DFT results

Formula	Symmetry	System	Functional	Remark	Work function φ [eV]	experiment
Hf2Mo3Si4	P21/c	(010) surface, 10.0 Å film	HSE06	-	3.70	-
Ti$_3$MoCo$_2$Si$_3$(010) surface	Amm2	thickness t = 16.1 Å	optPBE-vdW	-	4.23	-
Ni$_2$CuAl$_4$(010) surface	Amm2	thickness t = 4.1 Å	r²SCAN	-	4.30	-
Sr4ZnIn	P4/mmm	(110) surface, 5.6 Å film	r²SCAN	-	2.60	-
Mg6Pt2Ag	P-3m1	(10-10) surface, 11.9 Å film	r²SCAN	-	3.75	-
orthorhombic PdGe(110) surface	-	thickness t = 4.5 Å	r2SCAN+SOC	-	4.75	-
L12 Fe$_3$Ni(111) surface	Pm$\bar{3}$m	thickness t = 6.0 Å	r²SCAN	-	5.06	-
Pt$_6$Pd$_5$Ga(001) surface	Immm	thickness t = 17.5 Å	PBEsol	-	5.39	-
Ta2Rh	I4/mcm	(100) surface, 12.5 Å film	r²SCAN	-	4.02	-
Ti$_2$NiAs(100) surface	P2$_1$/m	thickness t = 9.3 Å	LDA	-	4.37	-
Pd6Sn2Si	-	(10-10) film, about 12 Å thick (on the ordered crystal's own axes), with Pt for the outermost Pd	HSE06	doubtful	4.74	-
Th2Ge	I4/mcm	(101) surface, 11.6 Å film	N12	-	2.69	-
LuPo(110) surface	Fm$\bar{3}$m	thickness t = 10.9 Å	r²SCAN	-	3.33	-
Rh$_4$Pd	-	(001)-cut slab, thickness ≈ 14 Å, indexed as {110} in the underlying cubic cell	optB88-vdW	-	4.83	-
Au$_7$In$_6$Sb$_2$(10$\bar{1}$0) surface	P$\bar{3}$m1	thickness t = 7.9 Å	HISS	-	4.60	-
L12 FePd$_3$(311) surface	Pm$\bar{3}$m	thickness t = 4.6 Å	AM05	-	4.62	-
Sr2PtI	P21/m	(100) surface, 12.3 Å film	PBEsol	-	2.28	-
Pt$_4$AgCu$_5$(101) surface	P4/mmm	thickness t = 8.1 Å	LDA	-	4.98	-
hexagonal close-packed Ni(10$\bar{1}$1) surface	-	thickness t = 3.7 Å	TASK	-	4.54	Ni (Fm-3m): work function = 5.15 eV (clean metal electrode)
Hf$_4$TiN$_5$(100) surface	I4/m	thickness t = 3.5 Å	r²SCAN	-	2.70	-
Sn$_3$Se$_4$	-	free-standing 2D crystal	SCAN+rVV10	-	5.32	-
CaInF$_6$	-	(001)-cut slab, slab thickness of about 13 Å	LDA	-	9.86	-
CdAt$_2$	-	neutral At monovacancy (V$_{\mathrm{At}}$) in a sheet, 36-atom host supercell	r²SCAN	doubtful	3.65	-
EuHg(110) surface	Pm$\bar{3}$m	thickness t = 8.1 Å	r²SCAN	-	2.93	-
EuZn$_2$Sn$_2$(100) surface	P4/nmm	thickness t = 6.8 Å	r²SCAN	-	4.13	-
Pd$_6$CuAl$_2$(001) surface	Fmmm	thickness t = 18.2 Å	LDA	-	5.13	-
Hf$_2$TiSe$_2$Te$_4$	-	neutral antisite Ti on the Te sublattice (Ti$_{\mathrm{Te}}$) (next to 3 Hf) in a sheet, 27-atom host supercell	LDA	doubtful	4.59	-
TaIr(100) surface	Pmma	thickness t = 13.7 Å	BLYP	-	3.62	-
YbNi$_4$P$_2$(001) surface	P4$_2$/mnm	thickness t = 8.8 Å	r2SCAN-L	-	4.08	-
SrMg$_5$In$_6$	-	(010)-cut slab, approximately 7 Å in thickness, {110}-oriented in the parent tetragonal frame, aluminum in place of the outermost indium	MGGAC	-	3.78	-
HfCo4Ge6	I-42m	(100) surface, 9.2 Å film	r²SCAN	-	4.54	-
TiTaAl4	Cmcm	(010) surface, 12.2 Å film	r²SCAN	-	4.17	-